Simulation summary

* rhombohedral Y₂Hf₃Zn₂ (space group R3m, #160): r²SCAN 11 component of the elastic stiffness tensor in Voigt notation 150 GPa, 12 component of the elastic stiffness tensor in Voigt notation 57.3 GPa, 13 component of the elastic stiffness tensor in Voigt notation 40.1 GPa, 33 component of the elastic stiffness tensor in Voigt notation 148 GPa, 44 component of the elastic stiffness tensor in Voigt notation 42.2 GPa, 14 component of the elastic stiffness tensor in Voigt notation 14.2 GPa
* CaCoF4 (space group I41/a): r2SCAN+U electron density-of-states effective mass 48 m_0, effective density of states in the conduction band at 300 K 8.5e+21 cm⁻³, ΔE to next CB (same spin) 0.00 eV, m*_DOS,h 45 m_0, N_v at 300 K 7.6e+21 cm⁻³, energy separation to the next valence band of the same spin 0.09 eV
* orthorhombic Hf₂Zr₃Cu₃ (space group Immm, #71): r²SCAN Hf 5d PDOS at E_F (states/eV/Hf atom) 0.79, Zr 4d PDOS at E_F (states/eV/Zr atom) 1.02, Cu 3d PDOS at E_F (states/eV/Cu atom) 0.15
* triclinic C₂₈H₂₂Cl₄N₂Pt (space group P-1, #2): r2SCAN+rVV10 electron effective mass along [10−1] 14 m_0
* orthorhombic Sr₂MgAu₂ (space group Immm, #71): r²SCAN DOS at E_F with SOC 0.44 per eV per atom
* tetragonal Ti₁₂CoIn₃ (space group P4/mmm, #123): r²SCAN first-neighbor distance r(Ti–Co) 2.70 Å, smallest titanium–titanium separation d_min 2.70 Å, first-neighbor distance r(Ti–In) 2.94 Å
* In2Te5 (space group C2/m): r2SCAN+rVV10 average Bader volume of In 23.0 Å³, average Bader volume of Te 39.3 Å³
* hexagonal Y₅Ir₃ (space group P6₃/mcm, #193), Ir-193 Moessbauer spectrometry: r²SCAN Ir Mössbauer shift δ (w.r.t. Ir metal) 2.29 mm/s